Zr(10-10) [P6_3/mmc] grown on WO3(001) [P4/nmm]; r²SCAN+rVV10; shortest interfacial contact distance: 2.09 Å; interfacial dipole energy: -2.13 eV
Nb5Si3 contact on Ge(001); r2SCAN meta-GGA; γ_int: 1.23 J/m2
Fm-3m Ag(111) on P21/c La2SiO5(100); r²SCAN+rVV10; shortest interfacial contact distance: 2.42 Å; interfacial dipole energy: 1.81 eV
YZn(111) [Pm-3m]/ScAlO3(110) [Pnma] contact, coincidence cell 3; r²SCAN+rVV10 with HSE06 band edges (remark: this method failed a lab check: a barrier's change between two metals on one substrate); electron barrier height: 2.75 eV; hole barrier height: 3.78 eV